Computed values

Cl-covered Si(001)-2×1, reaction GeH4(g) + Cl* → GeH3* + HCl(g) (exchange with a surface group; the two bonds swap partners) at a surface Ge atom next to Si, 2.36 nm² cell / r2SCAN+rVV10 / length of the newly formed Ge-Ge bond in the product: 2.43 Å